Computed values

formula  case  functional  remark  bond distance R(C–H) [Å]  bonded C–C distance [Å]  vertical offset Δz from the highest non-H atom of the pre-adsorption surface [Å]
α-cristobalite SiO2(101) with 4.9 single silanols per nm²  C atom (in C4H9Cl2HfO; bonded to 3 H and C; one of 3 alike) of the adsorbed product of the step O-HfCl3* + tBuOH → O-HfCl2(OtBu)* + HCl (earlier: HfCl4 binds at O-H and loses Cl as HCl), coverage 0.61 per nm²  r2SCAN+rVV10  the product may have lower forms  1.09  1.52  3.0